Calculated properties

| compound | symmetry | case | functional | remark | result | experiment |
|---|---|---|---|---|---|---|
| CdMgSeTe | R3m, #160 | - | PBEsol | - | lowest optical phonon at the zone centre (negative if imaginary) 38.02 cm⁻¹ | - |
| SnSi7 | Pmm2 | - | PBEsol | - | lowest optical phonon at the zone centre (negative if imaginary) 73.79 cm⁻¹; mean lattice thermal conductivity at 300 K 34.66 W/(m K); mean lattice thermal conductivity at 300 K with a single isotope of each element 37.10 W/(m K) | - |
| MoNb7Al4 | I4/mmm, #139 | - | r²SCAN | - | bulk modulus 166 GPa | - |
| Ba4N2HI | R-3m | - | PET-MAD-S 1.6 (machine-learned potential) | - | lowest optical phonon at the zone centre (negative if imaginary) 29.24 cm⁻¹ | - |
| CaSrF4 | I4_1/amd, #141 | - | PBEsol | - | volume 15 Å³ per atom | - |
| Al5AsSb4 | R3m | -1.6% biaxial strain in the (0001) plane | HSE03 | - | calculated smallest direct gap 0.988 eV | - |
| Re3TaTi2 | P3m1, #156 | - | MACE-MPA-0 (machine-learned potential) | - | lowest optical phonon at the zone centre (negative if imaginary) 122.1 cm⁻¹ | - |
| Hf3Sn2SSe9 | P3m1 | - | r2SCAN+rVV10 | - | mean electron effective mass 0.43 electron masses | - |
| InMg2Y3 | P4/mmm, #123 | in the unit cell of Y3Ag2In | r²SCAN | - | calculated band gap 0.0 eV | - |
| Cu7AgP4 | P-43m | - | r²SCAN | - | density of states within about 0.4 eV of the Fermi level 0.396 states/eV per atom; highest zone-centre vibration of the computed cell 358.9 cm⁻¹; energy of mixing from Cu2P and Ag2P in the Fm-3m structure 33.47 meV/atom | - |
| InSnRbCl6 | P312, #149 | - | WC | - | volume 34 Å³ per atom | - |
| Na2KRbSe2 | P4mm, #99 | - | HSE06 | - | calculated band gap 2.9 eV | - |
| Ga2Au2Y | I4/mmm, #139 | - | PET-MAD-S 1.6 (machine-learned potential) | - | formation energy -0.6 eV per atom | - |
| Hf3S3SeTe2 | P31m, #157 | strained +2.25% in shear between [11-20] and [0001] | r2SCAN+D3(BJ) | - | lowest optical phonon at the zone centre (negative if imaginary) 62.18 cm⁻¹ | - |
| Hf2O | Pnnm, #58 | - | PBEsol | - | density of states within about 0.4 eV of the Fermi level 0.367 states/eV per atom; highest zone-centre vibration of the computed cell 450.7 cm⁻¹ | - |
| Be4Li2NaKSb4 | C2/m, #12 | - | r²SCAN | - | bulk modulus 36 GPa | - |
| InBiTe2 | R3m | - | RPA@r2SCAN | - | formation energy -0.2 eV per atom | - |
| PtCoY2C | P4/mmm, #123 | - | PBEsol | - | volume 17 Å³ per atom | - |
| K3FrCl4 | Cmmm, #65 | - | PBEsol | - | shear modulus (Hill average) 8.42 GPa; Young's modulus (Hill average) 21.64 GPa; Poisson's ratio (Hill average) 0.285; longitudinal speed of sound in a polycrystal 3.079 km/s; transverse speed of sound in a polycrystal 1.689 km/s | - |
| ZrSnTe4 | P3m1 | - | HSE06+D3(BJ) | - | volume 29 Å³ per atom | - |
| TlKI2 | R3m, #160 | uniaxial [11-20] strain of +3% | PET-OMat-S (machine-learned potential) | - | volume 47 Å³ per atom | - |
| Zn6Se2Te3S | C2 | - | r²SCAN | - | lowest optical phonon at the zone centre (negative if imaginary) -86.28 cm⁻¹ | - |
| RhVSb | F-43m, #216 | under 5 GPa pressure | HSE06 | doubtful: the cells may be in different spin or electronic states, so their differences needn't come from the stated change | lowest optical phonon at the zone centre (negative if imaginary) 198.2 cm⁻¹ | - |
| SnGeSi6 | Pm, #6 | - | PBEsol | - | highest zone-centre vibration of the computed cell 496.6 cm⁻¹; energy of mixing from SnSi3 and GeSi3 in the P2/m structure 2.416 meV/atom | - |
| TaZrScO6 | P4_2nm, #102 | (001) biaxial strain, ε = -1.2% | HSE06 | - | calculated smallest direct gap 5.121 eV; energy relative to the unstrained cell 4.080 meV/atom; mean in-plane stress, positive in tension -4.556 GPa | - |
| WTaSe3S | Pm, #6 | (001) biaxial strain, ε = -1.5% | r2SCAN+D3(BJ) | - | lattice constant a 5.716 Å; lattice constant b 3.298 Å; lattice constant c 6.641 Å; density 8.761 g/cm³; mean distance to the nearest neighbour 2.480 Å; shortest distance from Ta to its first shell of neighbours 2.426 Å | - |
| Zr3S2Se4 | P-3m1, #164 | (0001) biaxial strain, ε = +2% | r2SCAN+D3(BJ) | - | lattice constant a 3.824 Å; lattice constant c 18.02 Å; density 4.759 g/cm³; mean distance to the nearest neighbour 2.663 Å; shortest distance from S to its first shell of neighbours 2.597 Å; longest distance from S to its first shell of neighbours 2.597 Å | - |
| Ti2CO | R3m | - | PBEsol | - | elastic Debye temperature 831.3 K | - |
| gamma-InSe | R3m | -2% biaxial strain in the (0001) plane | HSE06+D3(BJ) | - | calculated smallest direct gap 1.557 eV; energy relative to the unstrained cell 6.634 meV/atom; mean in-plane stress, positive in tension -1.968 GPa | unstrained InSe (rhombohedral, R3m): smallest direct gap 1.35 eV |
| IrLaH6 | R-3m, #166 | (11-20) biaxial strain, ε = +1.2% | r²SCAN | - | strain normal to the (11-20) plane -0.613 % | - |
| AgLi2PSe4 | I-42m, #121 | - | SevenNet-0 (machine-learned potential) | - | shear modulus (Hill average) 6.66 GPa; Young's modulus (Hill average) 18.42 GPa; elastic constant C11 38.22 GPa; elastic constant C12 27.04 GPa; elastic constant C13 21.89 GPa; elastic constant C33 26.19 GPa | - |
| In5P3AsSb | Cm, #8 | (001) plane strained biaxially by +2.25%, remaining dimensions unchanged | PBEsol | - | energy relative to the unstrained cell 11.12 meV/atom; mean in-plane stress, positive in tension 2.730 GPa | - |